Within GGA-PBEsol, YTaSb in P4/nmm is found to have a computed energy gap of 0.00 eV.
Within HSE06, ordered Mg₀.₈Zn₀.₂O in Immm, #71 is found to have a computed energy gap of 5.17 eV.
CsRbPb₂STe₂ in Cm, #8 (+3.6% [001]/[010] shear strain) was studied in rMS-RPBEl, where its computed energy gap equals 1.06 eV.
Cs₄Sn₃PbSb₄ in P3m1, #156 (-2.4% (10-10) biaxial strain, out-of-plane dimension fixed) was studied in GGA-PBEsol, where its computed energy gap equals 0.41 eV.
Within HSE06, In2GaAlP4 in Cm is found to have a computed energy gap of 1.93 eV. Experiment gives Al0.25Ga0.25In0.5P (alloy, F-43m) a band gap of 2.25 eV (disordered alloy, at direct-indirect crossover composition).
Na2Bi2O2SSe in P4mm (+1.5% uniaxial strain along [001]) was studied in DD-RSH-CAM, where its computed energy gap equals 1.94 eV.
Within mTASK, WFe3Si2 in P4/mmm (+1.5% uniaxial strain along [100]) is found to have a computed energy gap of 0.00 eV.
Within r²SCAN, Mg₂ZnO₃ in Immm, #71 is found to have a computed energy gap of 1.93 eV.